When Mg substituting for Tl in TlCuPSe3 (space group P21/c) (1 in 8) is calculated with r2SCAN, the lattice constant a is 7.542 Å, the lattice constant b is 9.511 Å, the lattice constant c is 11.31 Å and the change in volume per atom is 0.938 %.
We ran r2SCAN on P on the S site (PS) (site 1 of 2) in Zn₃S₂Te (space group Cc) (1 in 12) and found that its lattice constant a is 6.895 Å, its lattice constant b is 11.98 Å, its lattice constant c is 6.848 Å, its mean distance from the doped site to its 4 nearest neighbours is 2.317 Å and its change in volume per atom is 0.035 %.
We ran r2SCAN on the Y-Pd-Ga compound Y₂PdGa (space group Fm3̄m) and found that its lattice constant a is 7.089 Å.
We ran r2SCAN on the Zr-Zn-Al compound Zr₂Zn₃Al₃ (space group Pmmm) and found that its lattice constant a is 4.051 Å, its lattice constant b is 4.075 Å and its lattice constant c is 8.054 Å.
When PtTeS₄ (space group P1̄) is calculated with rVV10, the lattice constant a is 3.720 Å, the lattice constant c is 6.734 Å, the density is 5.572 g/cm³, the mean distance to the nearest neighbour is 2.503 Å and the mean distance from S to its 2 nearest neighbours is 2.525 Å.
We ran r2SCAN on Pb on the Ga site (PbGa) (site 2 of 3) in indium gallium aluminum phosphide In₂Ga₃AlP₆ (space group Pm) (1 in 6) and found that its lattice constant a is 6.981 Å, its lattice constant b is 3.999 Å, its lattice constant c is 9.820 Å, its mean distance from the doped site to its 4 nearest neighbours is 2.674 Å and its change in volume per atom is 3.660 %.
We ran r2SCAN on Si on the P site (SiP) in Ga₃N₂P (space group Imm2) (1 in 5) and found that its lattice constant a is 3.235 Å, its lattice constant b is 10.39 Å, its lattice constant c is 4.944 Å, its mean distance from the doped site to its 4 nearest neighbours is 2.376 Å and its change in volume per atom is -0.430 %.
We ran r2SCAN on Ru on the Co site (RuCo) (site 2 of 4) in Rh-Co compound Rh₃Co₇ (space group P6̄m2) (4.76% Ru) and found that its lattice constant a is 2.595 Å, its lattice constant c is 20.56 Å, its mean distance from the doped site to its 12 nearest neighbours is 2.565 Å and its change in volume per atom is 0.957 %.